1. α-quartz SiO$_2$ [P3$_2$21, no. 154], H at an interstitial site next to the Si vacancy, spin magnetic moments of 1 and 0 μB in charge states -2 and -3, respectively, metastable in charge state -3: DD-r²SCAN (remark: one charge is never the lowest (negative U); an unsure charge correction) (-2/-3) charge transition level above the VBM 7.52 eV, (-2/-3) charge transition level below the CBM 3.06 eV